Relaxed structures from a DFT study of these cases:
- an O vacancy with added H near the interface of monoclinic HfO2(001) on amorphous SiO2
- an O vacancy near the interface of monoclinic HfO2(001) on amorphous SiO2

They can include metastable forms and reference structures, such as a clean host or a free molecule. Learned potentials proposed many of the starting structures, and made any amorphous part.

A periodic cell (HHf50O177Si39, charge -3), relaxed in r2SCAN:
267
Lattice="11.4649 0 0 0.1224 11.5557 0 0 0 26.6217" pbc="T T T"
O 3.323 11.344 0.039
O 10.689 1.676 0.062
O 0.558 4.088 0.071
O 2.844 8.653 0.069
O 7.915 8.826 0.094
O 1.136 6.748 0.174
O 6.166 4.188 0.3
O 0.559 9.332 0.515
O 7.412 0.323 0.628
O 9.671 5.298 0.566
Hf 5.613 11.476 0.705
O 5.432 7.066 0.781
Hf 3.518 6.829 0.99
Hf 9.981 9.035 0.951
H 2.894 2.589 1.147
Hf 0.945 2.264 1.211
Hf 7.773 4.529 1.241
Hf 9.149 0.828 1.355
Hf 4.777 3.272 1.48
Hf 2.426 10.152 1.524
Hf 0.157 5.604 1.6
Hf 6.819 8.025 1.695
O 1.231 0.34 1.793
O 8.358 2.723 1.76
O 3.654 4.962 1.792
O 5.876 9.778 1.881
O 10.623 7.377 1.976
O 10.15 10.727 2.339
O 5.511 1.493 2.395
O 7.766 6.215 2.455
O 0.982 3.855 2.581
O 3.332 8.426 2.553
O 10.847 1.798 2.72
O 8.628 8.72 2.711
O 3.908 11.044 2.728
O 6.367 4.07 2.83
O 1.729 6.368 2.775
O 8.198 0.611 3.273
O 10.366 5.165 3.253
O 1.279 9.795 3.28
O 3.726 2.994 3.426
O 5.933 7.651 3.525
Hf 0.23 0.069 3.645
Hf 7.183 2.328 3.701
Hf 2.642 4.693 3.732
Hf 9.515 7.019 3.711
Hf 4.863 9.419 3.743
Hf 4.009 1.109 4.064
Hf 1.799 8.003 4.125
Hf 8.692 10.35 4.093
Hf 10.905 3.382 4.151
Hf 6.355 5.739 4.193
O 1.964 0.873 4.38
O 6.677 10.109 4.441
O 8.889 3.089 4.484
O 4.354 5.517 4.456
O 11.252 7.621 4.535
O 10.569 10.602 5.022
O 5.92 1.358 5.054
O 1.353 3.674 5.12
O 8.257 5.981 5.115
O 3.674 8.311 5.151
O 11.176 1.511 5.335
O 4.391 10.783 5.333
O 6.627 3.828 5.372
O 2.082 6.126 5.392
O 8.972 8.439 5.36
O 1.385 9.001 5.926
O 8.308 11.316 5.944
O 3.634 2.002 5.973
O 10.531 4.398 5.973
O 5.988 6.618 6.069
Hf 1.619 1.777 6.302
Hf 10.868 8.668 6.339
Hf 6.301 11.011 6.313
Hf 8.506 4.063 6.367
Hf 3.953 6.402 6.375
Hf 9.912 0.484 6.736
Hf 5.366 2.79 6.743
Hf 0.792 5.11 6.793
Hf 7.73 7.389 6.799
Hf 3.132 9.695 6.752
O 2.133 11.464 7.019
O 8.968 2.255 7.111
O 4.349 4.555 7.084
O 6.734 9.167 7.079
O 11.324 6.9 7.203
O 10.9 10.309 7.64
O 6.224 1.07 7.674
O 1.676 3.389 7.712
O 8.613 5.679 7.763
O 4.029 7.992 7.757
O 0.133 1.328 7.949
O 4.792 10.546 7.924
O 7.017 3.66 7.965
O 2.465 5.968 8.022
O 9.37 8.23 8.03
O 2.033 9.333 8.511
O 8.896 0.14 8.58
O 4.321 2.498 8.56
O 11.239 4.793 8.637
O 6.696 7.1 8.658
Hf 5.683 8.841 8.942
Hf 1.093 11.144 8.879
Hf 7.905 1.901 9.033
Hf 3.338 4.25 8.971
Hf 10.239 6.545 9.082
Hf 4.733 0.642 9.291
Hf 0.2 2.948 9.379
Hf 7.139 5.246 9.417
Hf 9.408 9.862 9.37
Hf 2.509 7.58 9.455
O 2.715 0.274 9.649
O 9.675 2.683 9.69
O 7.42 9.556 9.714
O 5.065 5.03 9.781
O 0.54 7.159 9.909
O 6.579 0.738 10.246
O 11.297 10.144 10.212
O 2.095 3.183 10.31
O 8.981 5.48 10.431
O 4.429 7.762 10.387
O 7.165 3.502 10.492
O 5.149 10.221 10.518
O 0.46 1.022 10.555
O 2.797 5.627 10.64
O 9.718 7.959 10.737
O 4.363 1.593 11.082
O 2.121 8.841 11.124
O 9.011 10.911 11.173
O 11.293 3.824 11.275
Hf 2.371 1.214 11.508
Hf 9.135 3.493 11.523
O 6.701 6.154 11.505
Hf 4.722 5.904 11.606
Hf 7.09 10.437 11.62
Hf 0.132 8.251 11.721
Hf 6.296 2.167 11.771
Hf 3.877 9.455 11.896
Hf 10.781 11.546 11.855
Hf 1.563 4.557 12.038
Hf 8.444 6.965 12.316
O 3.042 11.134 12.347
O 5.064 3.868 12.441
O 7.558 8.718 12.358
O 1.458 6.887 12.601
O 11.061 9.84 12.737
O 9.721 1.618 12.894
O 2.595 2.865 12.857
O 7.283 0.557 12.966
O 9.324 4.893 13.045
O 4.017 7.713 13.018
O 5.472 10.457 13.11
O 0.736 0.642 13.18
O 7.601 3.031 13.168
O 10.48 7.033 13.184
O 3.296 5.384 13.267
Si 4.087 3.075 13.482
O 4.852 1.573 13.61
Si 2.731 6.87 13.586
Si 8.294 1.651 13.67
O 0.482 4.756 13.673
Si 10.553 5.509 13.896
Si 5.072 0.032 14.231
O 8.043 6.867 14.338
O 1.629 9.791 14.29
Si 0.846 11.253 14.47
O 3.999 3.531 14.999
O 2.325 7.363 15.09
O 10.804 10.988 15.075
O 3.937 11.061 15.079
O 8.246 1.612 15.314
O 6.143 0.192 15.431
O 10.35 5.288 15.517
Si 1.634 8.756 15.546
O 8.971 9.055 15.498
Si 8.222 7.612 15.723
O 1.513 0.358 15.758
O 11.55 8.613 15.985
Si 10.348 9.722 15.98
Si 6.923 1.336 16.238
Si 2.92 11.084 16.308
O 6.78 7.819 16.429
O 6.031 2.692 16.471
Si 4.641 3.539 16.454
O 2.49 9.55 16.692
O 4.802 5.104 16.826
Si 10.229 5.785 17.039
O 9.041 6.874 16.96
O 3.518 2.912 17.432
O 0.162 6.454 17.526
O 10.151 10.254 17.482
O 3.416 0.263 17.604
O 7.233 0.731 17.712
O 4.579 7.647 17.689
Si 6.095 8.254 17.803
O 6.315 9.843 17.915
Si 4.198 6.087 17.962
O 9.953 4.663 18.239
O 2.617 5.914 18.158
Si 3.081 1.668 18.344
O 1.503 1.711 18.673
Si 7.032 11.048 18.722
Si 1.176 6.297 18.761
Si 10.041 10.538 19.047
O 6.658 7.622 19.209
O 4.948 5.617 19.316
O 10.744 0.328 19.377
O 8.457 10.653 19.409
O 1.296 7.662 19.597
O 3.988 1.76 19.668
Si 10.647 4.338 19.701
O 0.592 5.145 19.741
Si 0.371 1.433 19.803
O 10.723 9.335 19.892
O 5.949 11.395 19.864
O 10.978 2.784 19.959
Si 6.124 6.384 20.106
O 7.35 5.391 20.393
O 1.792 10.083 20.365
Si 0.705 8.871 20.468
Si 4.807 0.792 20.665
O 9.736 4.763 20.98
O 1.163 0.952 21.152
O 5.456 6.795 21.536
Si 2.185 11.183 21.511
O 3.782 11.509 21.471
O 5.796 1.695 21.55
Si 8.278 4.949 21.643
O 5.142 4.167 22.007
O 0.516 8.445 22.021
O 7.659 3.557 22.264
Si 6.141 2.969 22.466
Si 4.991 5.668 22.613
O 8.259 6.141 22.769
O 1.753 10.507 22.915
O 3.505 5.849 23.14
Si 0.694 9.342 23.374
O 10.707 9.886 23.812
O 5.969 5.732 23.899
O 5.855 2.446 23.971
Si 7.336 6.548 24.074
O 9.866 0.759 24.324
O 1.59 4.826 24.346
O 6.989 8.1 24.312
O 11.398 2.835 24.431
O 8.189 10.32 24.417
O 3.365 1.354 24.557
Si 3.123 5.207 24.599
O 1.244 8.433 24.587
Si 9.697 10.768 24.72
O 10.574 5.316 24.762
O 0.93 0.362 25.035
Si 4.565 2.376 24.958
O 3.938 3.857 24.975
Si 11.13 1.398 25.115
Si 0.301 4.267 25.081
Si 7.198 9.39 25.31
O 8.098 5.996 25.397
O 3.441 6.239 25.738
O 5.902 10.224 25.746
Si 2.313 0.956 25.815
Si 9.675 6.171 25.795
O 10.127 7.689 25.956
Si 1.339 8.241 26.189
O 9.891 10.71 26.332
O 5.015 1.882 26.45

A periodic cell (HHf50O177Si39, charge -2, net moment 1 μB), relaxed in r2SCAN:
267
Lattice="11.4649 0 0 0.1224 11.5557 0 0 0 26.6217" pbc="T T T"
O 10.588 1.731 0.037
O 0.656 4.091 0.013
O 2.815 8.643 0.089
O 7.901 8.807 0.092
O 1.136 6.722 0.192
O 6.19 4.163 0.291
O 9.651 5.28 0.543
O 0.535 9.321 0.521
O 7.393 0.305 0.629
Hf 5.617 11.448 0.744
O 5.37 7.049 0.823
Hf 3.441 6.792 1.001
Hf 9.963 9.005 0.965
Hf 7.791 4.498 1.247
Hf 0.764 2.336 1.282
Hf 9.129 0.793 1.365
Hf 4.795 3.267 1.479
Hf 2.378 10.138 1.534
Hf 0.112 5.503 1.615
Hf 6.802 7.979 1.682
O 1.185 0.351 1.752
O 8.331 2.685 1.783
O 3.635 4.915 1.779
O 5.891 9.754 1.892
O 10.583 7.336 1.965
O 5.523 1.478 2.388
O 10.132 10.696 2.356
O 7.766 6.19 2.459
O 3.316 8.426 2.565
O 1.064 3.81 2.656
O 8.604 8.707 2.717
O 3.909 11.039 2.681
O 10.789 1.738 2.76
O 6.364 4.059 2.838
O 1.752 6.352 2.768
O 8.172 0.581 3.276
O 10.402 5.197 3.345
O 1.27 9.782 3.275
O 3.724 2.973 3.394
O 5.934 7.635 3.534
Hf 0.233 0.051 3.645
Hf 7.18 2.309 3.698
Hf 2.641 4.686 3.744
Hf 9.515 7.015 3.713
Hf 4.858 9.398 3.73
Hf 3.998 1.1 4.035
Hf 10.895 3.374 4.145
Hf 1.802 7.975 4.12
Hf 8.688 10.327 4.089
Hf 6.356 5.728 4.196
O 1.965 0.852 4.383
O 8.881 3.082 4.491
O 4.366 5.492 4.478
O 11.254 7.641 4.532
O 6.671 10.087 4.451
O 5.904 1.341 5.05
O 10.566 10.591 5.032
O 8.253 5.968 5.132
O 1.352 3.665 5.157
O 3.678 8.289 5.158
O 11.179 1.497 5.346
O 4.38 10.766 5.319
O 6.623 3.814 5.387
O 2.078 6.118 5.405
O 8.972 8.428 5.376
O 1.391 8.996 5.929
O 8.303 11.316 5.94
O 3.629 2.009 5.962
O 10.525 4.374 5.994
O 5.991 6.612 6.087
Hf 1.617 1.773 6.297
Hf 10.879 8.656 6.337
Hf 6.299 11 6.294
Hf 8.507 4.072 6.356
Hf 3.957 6.395 6.378
Hf 9.921 0.457 6.715
Hf 5.351 2.779 6.726
Hf 3.133 9.687 6.743
Hf 0.792 5.086 6.796
Hf 7.734 7.382 6.802
O 2.138 11.46 7.028
O 8.962 2.245 7.118
O 4.357 4.549 7.109
O 6.735 9.158 7.093
O 11.322 6.882 7.211
O 10.903 10.305 7.644
O 6.235 1.072 7.668
O 1.681 3.376 7.737
O 8.608 5.675 7.78
O 4.032 7.989 7.768
O 4.798 10.552 7.922
O 0.125 1.321 7.958
O 7.032 3.657 7.983
O 2.467 5.957 8.037
O 9.375 8.224 8.042
O 2.036 9.328 8.515
O 8.874 0.123 8.553
O 4.326 2.481 8.568
O 11.21 4.759 8.646
O 6.701 7.086 8.688
Hf 5.691 8.838 8.94
Hf 1.105 11.14 8.877
Hf 7.918 1.9 8.95
Hf 3.342 4.24 8.977
Hf 10.246 6.538 9.081
Hf 4.737 0.632 9.29
Hf 0.198 2.929 9.385
Hf 7.139 5.237 9.431
Hf 9.411 9.862 9.363
Hf 2.516 7.578 9.453
O 2.727 0.279 9.657
O 7.423 9.562 9.724
O 9.665 2.565 9.781
O 5.092 4.983 9.819
O 0.547 7.146 9.913
O 6.611 0.805 10.248
O 11.294 10.145 10.213
O 2.077 3.184 10.321
O 8.985 5.447 10.435
O 4.442 7.76 10.396
O 7.251 3.423 10.51
O 5.16 10.239 10.516
O 0.477 1.014 10.561
O 2.821 5.62 10.645
O 9.718 7.947 10.743
O 4.365 1.599 11.09
O 2.128 8.846 11.123
O 9.007 10.952 11.161
O 11.285 3.844 11.282
Hf 2.364 1.216 11.521
O 6.717 6.141 11.524
Hf 9.177 3.546 11.574
Hf 4.727 5.919 11.619
Hf 7.093 10.452 11.615
Hf 0.138 8.254 11.718
Hf 6.237 2.185 11.796
Hf 3.881 9.463 11.897
Hf 10.787 11.543 11.852
Hf 1.568 4.574 12.04
Hf 8.447 6.994 12.341
O 7.563 8.742 12.366
O 3.044 11.139 12.354
O 5.051 3.864 12.469
O 1.471 6.885 12.591
O 11.049 9.839 12.732
O 7.261 0.608 12.941
O 9.695 1.635 12.867
O 2.581 2.878 12.862
O 4.021 7.723 13.021
O 7.608 3.056 13.148
O 9.351 4.913 13.078
O 5.477 10.481 13.104
O 0.731 0.657 13.177
O 10.496 7.053 13.188
O 3.306 5.393 13.277
Si 4.058 3.092 13.517
O 4.831 1.587 13.621
Si 2.734 6.881 13.592
Si 8.284 1.676 13.677
O 0.497 4.772 13.681
Si 10.583 5.545 13.924
Si 5.063 0.039 14.24
O 8.066 6.897 14.349
O 1.624 9.812 14.29
Si 0.851 11.277 14.478
O 3.957 3.528 15.034
O 2.317 7.384 15.087
O 3.941 11.049 15.087
O 10.806 11.015 15.072
O 8.238 1.633 15.313
O 6.147 0.211 15.423
O 10.386 5.336 15.538
Si 1.626 8.777 15.548
O 8.967 9.093 15.516
Si 8.23 7.644 15.741
O 1.528 0.386 15.754
O 11.541 8.632 15.974
Si 10.351 9.754 15.989
Si 6.915 1.353 16.247
Si 2.922 11.1 16.318
O 6.78 7.842 16.423
O 6.024 2.71 16.463
Si 4.633 3.557 16.478
O 2.474 9.571 16.699
O 4.802 5.127 16.819
O 9.047 6.901 16.972
Si 10.246 5.826 17.065
O 3.532 2.935 17.481
O 10.182 10.296 17.49
O 3.431 0.285 17.602
O 0.167 6.512 17.558
O 7.223 0.75 17.72
O 4.584 7.671 17.686
Si 6.099 8.277 17.802
O 6.319 9.866 17.913
Si 4.207 6.111 17.961
O 9.979 4.689 18.245
O 2.626 5.941 18.152
Si 3.092 1.675 18.371
O 1.514 1.704 18.696
Si 7.036 11.062 18.733
Si 1.196 6.327 18.779
Si 10.055 10.557 19.059
O 6.673 7.642 19.199
O 4.964 5.636 19.308
O 10.75 0.344 19.418
O 8.467 10.667 19.405
O 1.33 7.685 19.627
O 3.994 1.75 19.697
Si 10.674 4.361 19.708
O 0.621 5.163 19.746
Si 0.382 1.448 19.832
O 10.739 9.345 19.891
O 5.957 11.395 19.886
O 10.998 2.806 19.97
Si 6.147 6.399 20.093
O 7.374 5.404 20.37
O 1.8 10.106 20.409
Si 0.716 8.89 20.484
Si 4.818 0.789 20.696
O 9.764 4.797 20.982
O 1.173 0.977 21.188
O 5.488 6.806 21.527
O 3.789 11.518 21.516
O 5.81 1.695 21.577
Si 8.3 4.975 21.627
Si 2.188 11.205 21.553
O 5.165 4.174 22.001
O 0.518 8.466 22.037
O 7.69 3.575 22.243
Si 6.178 2.988 22.457
Si 5.016 5.68 22.599
O 8.266 6.169 22.749
O 1.736 10.547 22.972
O 3.531 5.877 23.123
Si 0.695 9.339 23.398
O 5.986 5.732 23.892
O 10.719 9.883 23.862
O 5.924 2.483 23.981
Si 7.344 6.567 24.055
O 9.885 0.745 24.297
O 1.593 4.853 24.263
O 6.978 8.116 24.297
O 11.405 2.865 24.414
O 8.185 10.33 24.437
O 3.457 1.312 24.462
Si 3.125 5.216 24.563
O 1.252 8.424 24.601
Si 9.692 10.764 24.745
O 10.588 5.341 24.755
Si 4.619 2.393 24.93
O 3.904 3.826 24.906
Si 0.329 4.308 25.048
Si 11.069 1.463 25.114
O 0.952 0.512 25.165
Si 7.185 9.389 25.314
O 8.107 6.022 25.376
Si 2.471 0.831 25.673
O 3.44 6.2 25.742
Si 9.677 6.181 25.79
O 5.888 10.219 25.758
O 10.139 7.697 25.953
Si 1.31 8.211 26.206
O 4.965 1.873 26.439
O 9.883 10.729 26.357
H 2.309 2.078 26.537
O 3.319 11.297 26.614

A periodic cell (HHf50O177Si39, net moment 1 μB), relaxed in r2SCAN:
267
Lattice="11.4649 0 0 0.1224 11.5557 0 0 0 26.6217" pbc="T T T"
O 3.332 11.302 0.009
O 10.656 1.715 0.056
O 0.57 4.062 0.053
O 2.846 8.643 0.073
O 7.915 8.826 0.098
O 1.144 6.735 0.175
O 6.15 4.155 0.283
O 0.558 9.319 0.496
O 7.407 0.31 0.609
O 9.671 5.279 0.566
Hf 5.634 11.443 0.698
O 5.444 7.03 0.769
H 2.824 2.485 0.906
Hf 9.977 9.018 0.935
Hf 3.531 6.803 0.952
Hf 0.862 2.265 1.236
Hf 7.762 4.514 1.217
Hf 9.132 0.804 1.344
Hf 4.763 3.249 1.439
Hf 2.399 10.107 1.532
Hf 0.146 5.601 1.582
Hf 6.823 8 1.68
O 1.231 0.342 1.756
O 8.345 2.711 1.759
O 3.626 4.931 1.768
O 5.878 9.752 1.884
O 10.629 7.369 1.982
O 10.145 10.715 2.343
O 5.499 1.477 2.379
O 7.76 6.186 2.453
O 0.947 3.82 2.565
O 3.309 8.396 2.553
O 10.84 1.783 2.71
O 8.625 8.696 2.706
O 3.892 11.015 2.705
O 6.336 4.046 2.815
O 1.705 6.325 2.794
O 10.355 5.148 3.247
O 8.175 0.585 3.25
O 3.627 2.922 3.323
O 1.258 9.768 3.263
O 5.91 7.614 3.51
Hf 0.22 0.038 3.629
Hf 7.168 2.306 3.677
Hf 2.631 4.662 3.712
Hf 9.509 6.997 3.7
Hf 4.852 9.384 3.727
Hf 3.995 1.077 4.028
Hf 10.881 3.376 4.148
Hf 1.788 7.966 4.121
Hf 8.683 10.328 4.071
Hf 6.34 5.715 4.176
O 1.951 0.825 4.379
O 6.671 10.066 4.44
O 8.873 3.062 4.489
O 4.343 5.445 4.468
O 11.244 7.588 4.546
O 5.895 1.337 5.032
O 10.561 10.577 5.016
O 1.332 3.656 5.111
O 8.242 5.953 5.113
O 3.664 8.276 5.149
O 11.164 1.488 5.32
O 4.382 10.753 5.319
O 6.616 3.805 5.378
O 2.075 6.1 5.403
O 8.964 8.411 5.363
O 3.617 2.023 5.931
O 1.376 8.989 5.916
O 8.296 11.323 5.908
O 10.515 4.392 5.963
O 5.977 6.605 6.061
Hf 1.607 1.754 6.279
Hf 8.495 4.074 6.341
Hf 10.865 8.634 6.333
Hf 6.297 10.981 6.284
Hf 3.945 6.378 6.372
Hf 9.919 0.435 6.693
Hf 5.336 2.767 6.712
Hf 3.123 9.672 6.734
Hf 0.79 5.077 6.787
Hf 7.722 7.366 6.785
O 2.139 11.454 7.021
O 8.98 2.251 7.118
O 4.368 4.544 7.122
O 6.731 9.143 7.09
O 11.325 6.87 7.223
O 10.893 10.293 7.625
O 6.228 1.062 7.65
O 1.67 3.363 7.712
O 8.591 5.667 7.765
O 4.02 7.973 7.759
O 0.111 1.306 7.939
O 4.793 10.537 7.915
O 7.031 3.643 7.989
O 2.458 5.935 8.035
O 9.366 8.208 8.029
O 8.838 0.094 8.507
O 4.31 2.455 8.55
O 2.023 9.314 8.501
O 11.172 4.721 8.622
O 6.685 7.052 8.684
Hf 7.923 1.886 8.896
Hf 5.679 8.821 8.933
Hf 1.097 11.126 8.866
Hf 3.333 4.222 8.973
Hf 10.241 6.526 9.068
Hf 4.717 0.61 9.276
Hf 9.391 9.849 9.347
Hf 0.175 2.904 9.369
Hf 7.114 5.22 9.432
Hf 2.505 7.568 9.449
O 2.716 0.271 9.65
O 7.405 9.545 9.721
O 9.649 2.449 9.86
O 5.107 4.911 9.851
O 0.54 7.114 9.912
O 6.605 0.847 10.244
O 11.27 10.139 10.189
O 2.038 3.183 10.302
O 8.978 5.384 10.397
O 4.442 7.744 10.388
O 0.471 1 10.54
O 7.341 3.301 10.53
O 5.145 10.241 10.502
O 2.839 5.609 10.635
O 9.701 7.917 10.732
O 4.329 1.614 11.072
O 2.118 8.843 11.106
O 8.979 10.963 11.13
O 11.265 3.873 11.26
Hf 2.325 1.214 11.524
O 6.726 6.122 11.521
Hf 9.224 3.63 11.587
Hf 4.719 5.926 11.628
Hf 7.07 10.463 11.598
Hf 0.122 8.248 11.711
Hf 6.142 2.198 11.789
Hf 10.764 11.54 11.825
Hf 3.865 9.468 11.893
Hf 1.564 4.595 12.036
O 3.028 11.143 12.342
Hf 8.422 7.032 12.387
O 7.54 8.765 12.374
O 5.016 3.855 12.479
O 1.471 6.874 12.566
O 11.012 9.836 12.698
O 9.649 1.658 12.79
O 2.548 2.89 12.847
O 7.219 0.667 12.871
O 7.617 3.073 13.046
O 4.012 7.719 13.004
O 0.706 0.659 13.145
O 9.364 4.937 13.091
O 5.461 10.505 13.079
O 10.492 7.073 13.191
O 3.299 5.396 13.272
Si 4.008 3.102 13.541
O 4.787 1.595 13.609
Si 8.259 1.704 13.641
Si 2.722 6.886 13.591
O 0.488 4.784 13.667
Si 10.594 5.578 13.952
Si 5.032 0.042 14.237
O 1.598 9.817 14.263
O 8.069 6.921 14.365
Si 0.834 11.287 14.461
O 10.783 11.028 15.032
O 3.903 3.53 15.051
O 2.292 7.396 15.069
O 3.924 11.035 15.08
O 8.21 1.667 15.265
O 6.148 0.225 15.38
Si 1.597 8.79 15.535
O 8.938 9.122 15.528
O 10.392 5.361 15.55
O 1.518 0.402 15.721
Si 8.223 7.665 15.771
O 11.508 8.642 15.944
Si 10.333 9.78 15.98
Si 6.897 1.367 16.225
Si 2.9 11.111 16.313
O 6.002 2.719 16.425
O 6.767 7.828 16.435
Si 4.613 3.571 16.488
O 2.437 9.586 16.684
O 4.795 5.14 16.806
O 9.057 6.925 16.981
Si 10.255 5.849 17.087
O 3.528 2.95 17.5
O 10.206 10.347 17.471
O 3.418 0.303 17.582
O 0.181 6.531 17.559
O 7.216 0.758 17.687
O 4.571 7.682 17.688
Si 6.083 8.289 17.809
O 6.312 9.879 17.882
Si 4.208 6.118 17.963
O 2.631 5.933 18.159
O 9.982 4.711 18.258
Si 3.081 1.683 18.377
O 1.504 1.703 18.694
Si 7.033 11.069 18.709
Si 1.207 6.337 18.786
Si 10.057 10.575 19.048
O 6.659 7.671 19.213
O 4.985 5.639 19.298
O 10.741 0.357 19.44
O 8.464 10.672 19.372
O 1.351 7.699 19.621
O 3.987 1.744 19.699
Si 10.679 4.376 19.721
Si 0.379 1.459 19.84
O 0.621 5.183 19.757
O 10.741 9.347 19.858
O 5.956 11.398 19.861
O 11.003 2.822 19.977
Si 6.147 6.416 20.099
O 7.383 5.436 20.392
O 1.795 10.124 20.397
Si 0.716 8.904 20.463
Si 4.82 0.78 20.686
O 9.768 4.804 20.999
O 1.18 0.992 21.193
O 5.469 6.805 21.533
Si 2.192 11.215 21.543
O 3.796 11.515 21.518
O 5.818 1.679 21.569
Si 8.303 4.972 21.639
O 5.164 4.164 21.981
O 0.506 8.479 22.018
O 7.688 3.568 22.24
Si 6.176 2.978 22.436
Si 5.003 5.663 22.584
O 8.27 6.138 22.796
O 1.741 10.552 22.964
O 3.511 5.823 23.111
Si 0.702 9.346 23.373
O 5.957 5.718 23.896
O 10.732 9.886 23.871
O 5.898 2.485 23.965
Si 7.325 6.528 24.078
O 9.866 0.753 24.317
O 1.592 4.841 24.337
O 6.987 8.082 24.324
O 11.406 2.85 24.416
O 8.188 10.315 24.431
O 3.407 1.364 24.513
Si 3.132 5.206 24.569
O 1.264 8.42 24.576
Si 9.692 10.761 24.733
O 10.566 5.321 24.762
Si 4.619 2.402 24.937
O 3.916 3.843 24.996
O 0.944 0.47 25.144
Si 11.079 1.444 25.105
Si 0.303 4.288 25.063
Si 7.194 9.372 25.303
O 8.074 5.979 25.423
Si 2.438 0.839 25.716
O 3.45 6.243 25.709
O 5.894 10.202 25.748
Si 9.655 6.158 25.794
O 10.118 7.673 25.969
Si 1.344 8.223 26.172
O 5.012 1.847 26.427
O 9.888 10.734 26.353
